1. LiMgP (P4/nmm): DFT (PBE) density 1.821 g/cm³, mean distance to the nearest neighbour 2.515 Å, lattice constant a 4.196 Å, lattice constant c 6.445 Å, mean distance from the Mg site to its 4 nearest neighbours 2.585 Å
2. PTaC2 (P63mc): PBE+D3(BJ) density 8.480 g/cm³, mean distance to the nearest neighbour 1.859 Å, lattice constant a 3.037 Å, lattice constant c 11.57 Å, mean distance from the P site to its 3 nearest neighbours 1.825 Å
3. CdNiTe2 (R-3m): DFT (PBEsol) density 7.955 g/cm³, mean distance to the nearest neighbour 2.719 Å, lattice constant a 3.845 Å, lattice constant c 20.85 Å, mean distance from the Cd site to its 6 nearest neighbours 3.067 Å
4. LaAsSe3 (P21/m): DFT (PBE) density 5.730 g/cm³, mean distance to the nearest neighbour 2.547 Å, lattice constant a 5.651 Å, lattice constant b 6.814 Å, lattice constant c 7.033 Å, β of the conventional cell 105.3 °
5. ordered Cd0.5Zn0.5Se (P3m1): r2SCAN meta-GGA density 5.406 g/cm³, mean distance to the nearest neighbour 2.508 Å, lattice constant a 4.157 Å, lattice constant c 6.892 Å, mean distance from the Se site to its 4 nearest neighbours 2.562 Å
6. PbSi3C2Ge2 (P3m1): rVV10 density 5.568 g/cm³, mean distance to the nearest neighbour 2.182 Å, lattice constant a 3.225 Å, lattice constant c 15.26 Å, mean distance from the Pb site to its first shell of neighbours 2.508 Å
7. HfPtS4 (P2/m): PBE+D3(BJ) density 7.035 g/cm³, mean distance to the nearest neighbour 2.441 Å, lattice constant a 5.633 Å, lattice constant b 3.589 Å, lattice constant c 5.862 Å, β of the conventional cell 92.28 °
8. InGa2Al3Sb6 (P31m): DFT (PBE) density 4.745 g/cm³, mean distance to the nearest neighbour 2.705 Å, lattice constant a 7.682 Å, lattice constant c 7.297 Å, mean distance from the Sb site to its 4 nearest neighbours 2.724 Å
9. Zn3Bi (I4/mmm): r2SCAN meta-GGA density 8.521 g/cm³, mean distance to the nearest neighbour 3.028 Å, lattice constant a 4.305 Å, lattice constant c 8.521 Å, mean distance from the Bi site to its 12 nearest neighbours 3.034 Å
10. Sr2TiSnO6 (P4/mmm), ordered P4/mmm structure with 67% unlike-atom pairs: DFT (PBEsol) density 5.759 g/cm³, mean distance to the nearest neighbour 2.130 Å
11. CuCr4AlTe8 (F-43m), -1.2% strain applied along the [110] axis: DFT (PBE) density 5.979 g/cm³, mean distance to the nearest neighbour 2.658 Å, shortest distance from Cu to its first shell of neighbours 2.619 Å, longest distance from Cu to its first shell of neighbours 2.619 Å, mean transverse strain 0.387 %
12. Ta2NbN3 (P-6m2): DFT (PBEsol) density 12.97 g/cm³, mean distance to the nearest neighbour 2.213 Å, lattice constant a 2.895 Å, lattice constant c 17.53 Å